Computed values

Q: What does r2SCAN+rVV10 give for the etch step CHF3(g) → CHF2 (on 1 O) + F (on 1 Ga) (CHF3 breaking its C-F bond) on uncovered amorphous InGaZnO4 surface (1.16 nm² surface cell) (remark: one patch of a glass that a learned potential made)?
A: The zero-point correction to the activation barrier (from the adsorbed state) is -0.06 eV, the zero-point correction to the transition-state energy (relative to the separated reactants) is -0.05 eV, the zero-point correction to the adsorption energy before reaction is 0.02 eV and the zero-point correction to the reaction energy (from the separated reactants to the product) is 0.01 eV.

Task: estimate the ωB97M-V//ωB97X-D3(BJ) result for the gas-phase dissociation CrOCl → CrO + Cl (remark: not checked against measurements).
Answer: bond dissociation energy at 0 K 4.35 eV

Task: estimate the LAK on r2SCAN geometries result for an O atom (bonded to 3 In and 1 Zn; 3.33 Å from the defect) at an O vacancy holding two H (charge 0; as two H on metals; the missing O was bonded to 2 In, 1 Ga and 1 Zn; nearest metals Zn at 1.9 Å, In at 2.2 Å, Ga at 2.3 Å, In at 2.6 Å and Zn at 3.1 Å) in amorphous In-Ga-Zn oxide (In:Ga:Zn = 2:1:2) (remark: such values missed their lab check; a learned potential made the glass; includes a lasting rearrangement of the glass; the sign means little, as η is near 1).
Answer: quadrupole coupling C_Q of ¹⁷O -1.81 MHz

Q: What does rev-vdW-DF2//r2SCAN+rVV10 give for the reaction Br(g) → Br(surface) on initially unpassivated RuAl(110) with bromine adsorbed to an areal density of 8.0 atoms/nm² (1.00 nm² surface cell) (remark: r2SCAN+rVV10 missed its lab check; r2SCAN+rVV10's magnetism here may be an artefact)?
A: The mean reaction energy (from zero up to this coverage) is -3.21 eV.

Q: What does r2SCAN+rVV10//rev-vdW-DF2 give for RuCl2(CO)2* → RuCl(CO)2* + Cl* on Ru(0001) (remark: the same calculation in rev-vdW-DF2 missed its lab check)?
A: The activation barrier from the adsorbed reactant is 0.09 eV.

Task: estimate the r²SCAN result for NiAl (No. 221) ([100] tensile test at a constant confining pressure of 8 GPa, other stresses relaxed, stress and strain measured from the hydrostatically compressed state).
Answer: volume change (at 15% tensile strain) 2.5 %, volume change (at 17.5% tensile strain) 2.9 %, volume change (at 20% tensile strain) 3.2 %, volume change (at 22.5% tensile strain) 3.6 %, volume change (at 25% tensile strain) 4.2 % and volume change (at 27.5% tensile strain) 4.9 %

Q: What does r²SCAN give for vacancy-compensated Sc-doped Pca2₁ Hf0.5Zr0.5O2, Sc on 6.25% of cation sites and vacancies on 1.56% of O sites (zero stress, single Hf15Zr15Sc2O63 SQS cell, homogeneous polarization switching with polar and spacer layers interchanged) (remark: not checked against measurements; another path to the same state is lower)?
A: The switching barrier is 78.7 meV per formula unit.

Q: What does ωB97M-V//r2SCAN+rVV10 give for the etch step (*Si)2SiCl2 + HCl(g) → (*Si)SiCl3 + *SiH (HCl breaking the Si-Si back bond; once the site has reacted with 1 HCl) on Si(111) with one H on each top Si atom (1.15 nm² surface cell) (remark: r2SCAN+rVV10 missed its lab check on barriers)?
A: The activation barrier (from the adsorbed state) is 2.01 eV, the transition-state energy (relative to the separated reactants) is 1.81 eV and the reverse barrier is 2.35 eV.

Task: estimate the r2SCAN+rVV10 result for a freestanding Hf0.5Zr0.5O2 membrane with (010) faces and 2 cation layers, derived from the polar oIII polymorph (Pca2_1) ([001] polar axis, Hf and Zr on alternating atomic planes, H2O adsorbed on both surfaces at 2 per 27 Å² each) (remark: not checked against measurements).
Answer: polar displacement in the film's middle as a share of the bulk's (along the bulk's direction) 98 %, polar displacement of the cations relative to the anions in the film's middle (in-plane magnitude) 0.282 Å and polar displacement of the cations relative to the anions in the film's middle (out-of-plane magnitude) 0.000 Å

Task: estimate the rev-vdW-DF2 result for SiH4* on F-precovered Mo(110), 10.7 F nm⁻² (surface cell area 1.12 nm²) (remark: the layer rearranges into a higher form than its reference, and a lower one may exist; an adsorbed state may be short-lived; it may split as it lands; the layer has a lower arrangement that the search missed).
Answer: shortest bond from adsorbate Si to surface Mo 2.56 Å, shortest bond from adsorbate H to surface Mo 1.82 Å and longest Si-H bond length within the adsorbate 1.77 Å

Q: What does optB88-vdW//rev-vdW-DF2 give for the reaction H2O* + O* → 2 OH* on Ni/Si-terminated NiSi(111) (remark: the same calculation in rev-vdW-DF2 missed its lab check; a lower minimum lies just before the saddle; the top lies below the separated reactants or products)?
A: The activation barrier from the separately adsorbed reactants is -0.24 eV.

Task: estimate the B2GP-PLYP-D3(BJ)//ωB97X-D3(BJ) result for gaseous Rh(cod)⁻ (singlet, anion of: (1,5-cyclooctadiene)rhodium) (remark: a ground state's spin is unsure).
Answer: electronic energy of the triplet relative to the singlet 0.17 eV

Task: estimate the DD-PBE0 result for H interstitial in amorphous In-Ga-Zn-O (In:Ga:Zn = 1:1:4) (mean over sites, Fermi level at the conduction band minimum, against ½H2) (remark: a learned potential made the glass; not checked against measurements; some of its traps are shallow in r2SCAN, and may ionise in a larger cell).
Answer: formation energy (charge -1) 0.18 eV

Task: estimate the r²SCAN result for Pca2₁ ZrO2 with 6.25% Ge on the cation sites (mechanically free, single Zr30Ge2O64 SQS, monodomain, long axis as 1, polarization as 3, sign of P taken from the fluorite reference) (remark: not checked against measurements).
Answer: piezoelectric constant d33 -2.0 pm/V, piezoelectric constant d31 -7.3 pm/V, piezoelectric constant d32 -2.7 pm/V, piezoelectric constant d15 -8.7 pm/V, piezoelectric constant d24 14.2 pm/V and piezoelectric constant d33,f of a clamped film (along c) -4.59 pm/V

Task: estimate the ωB97M-V/SMD//B3LYP-D4 result for the second transition state in the aqueous cleavage of the Sn-O bond of Sn(OH)3-OZn(OH)(H2O)2 (a cluster model of an oxide of In, Ga, Zn or Sn, such as IGZO or ITO) by HF with H3O⁺ (3 further explicit waters, etchant at 1 mol/L, its parts already together, a path on which the metal first binds the new group; at this point: 2 H transfers).
Answer: Sn-O Wiberg bond order (bond to the leaving group) 0.29, intrinsic atomic orbital charge on the central Sn 1.97 e and intrinsic atomic orbital charge on the leaving O -0.86 e

Task: estimate the ωB97M-V/SMD//B3LYP-D4 with no outer waters and a literature proton hydration energy result for the aqueous equilibrium [MoO2(C6H6O7)(OH)]⁻ ⇌ [MoO2(C6H5O7)(OH)]²⁻ + H⁺ (ligand, in any protonation state: citrate) (remark: this method missed its lab check; the method's mean absolute error on like measurements is 4.1 log units).
Answer: pKa at 25 °C 1.3 and standard Gibbs energy of reaction at 25 °C 7.5 kJ/mol